YScW2N6 (C2/c), holes
functional: HSE06 + SOC
peak τ-scaled power factor σS²/τ at 300 K: 7.9 ×10¹⁰ W/(m K² s)
peak τ-scaled power factor σS²/τ at 600 K: 19 ×10¹⁰ W/(m K² s)
peak τ-scaled power factor σS²/τ at 900 K: 29 ×10¹⁰ W/(m K² s)